| Formula | Case | Method | Remark | Result |
|---|---|---|---|---|
| interstitial H near the interface of HfO2 on In-terminated InP(001) | 0.1 Å into the amorphous HfO2 from interface 2, the lower cation-terminated (001) face of InP against HfO2, bonded to 1 O at charge +1, bonded to 1 O at charge -1 | HSE06 hybrid DFT | one site in one model; one charge is only metastable; the H stays a proton, with its electrons on the stack's own atoms; this method missed its lab check | vertical transition level relative to the valence band maximum of InP, q = 0 → +1 1.27 eV; reorganization energy in the final charge state, q = 0 → +1 0.57 eV; offset ΔQ of the potential energy minima in the configuration coordinate diagram, +1/0 6.0 amu^½ Å |
| near-interface P_In in an Al2O3/InP(001) stack with an In-terminated InP surface | 0.9 Å into the InP from interface 1, the upper cation-terminated (001) face of InP against Al2O3, at a site bonded to 3 O + 2 P | HSE06 hybrid DFT | one site in one model; this method missed its lab check; includes rebonding | vertical transition level relative to the valence band maximum of InP, q = -1 → 0 0.30 eV; reorganization energy in the final charge state, q = -1 → 0 0.80 eV; offset ΔQ of the potential energy minima in the configuration coordinate diagram, 0/-1 7.3 amu^½ Å |